Computed values

Within PBEsol on rescaled r2SCAN geometries, cleavage along a (111) plane decorated with H interstitials in carbon (C) (Fd-3m, cubic) (H areal density 18.24 nm⁻², i.e. 1 per 2D primitive cell, uncharged cell, interlayer spacing 1.54 Å at the cut) (remark: not checked against measurements; the guests by themselves already part the crystal) is found to have a relaxed ΔW_sep per H atom (bulk-to-surface E_seg, negative if embrittling) of -3.79 eV, a relative change in relaxed work of separation with respect to the pure crystal of -98.5 % and a relaxed W_sep (total for the two surfaces) of 0.168 J m-2.
Cleavage along a (111) plane decorated with H interstitials in copper (Cu) (Fm-3m, cubic) (H areal density 9.04 nm⁻², i.e. 1 per 2 in-plane primitive cells, uncharged cell, interlayer spacing 2.06 Å at the cut) was studied in r2SCAN+rVV10 on r2SCAN geometries, where its relaxed ΔW_sep per H atom (bulk-to-surface E_seg, negative if embrittling) equals -0.75 eV and its relative change in relaxed work of separation with respect to the pure crystal equals -29.3 %.
Within DFT-r2SCAN, cleavage along a (110) plane decorated with H interstitials in indium(III) phosphide (InP) (F-43m, cubic) (8.11 H nm⁻² = 2 H per 2D primitive cell, cell charge q = 0, layer spacing d = 2.09 Å at the cut, both sides (In + P)-terminated) (remark: not checked against measurements; the guests' form in the crystal is probably only metastable) is found to have a relaxed ΔW_sep per H atom (bulk-to-surface E_seg, negative if embrittling) of -0.72 eV, a relative change in relaxed work of separation with respect to the pure crystal of -64.6 % and a relaxed W_sep (total for the two surfaces) of 0.508 J m-2.
Within RPBE on rescaled r2SCAN geometries, cleavage along a (111) plane decorated with H interstitials in aluminum (Al) (Fm-3m, cubic) (H areal density 1.61 nm⁻², i.e. 1 per 9 in-plane primitive cells, uncharged cell, interlayer spacing 2.30 Å at the cut) is found to have a relaxed ΔW_sep per H atom (bulk-to-surface E_seg, negative if embrittling) of -0.51 eV and a relative change in relaxed work of separation with respect to the pure crystal of -8.5 %.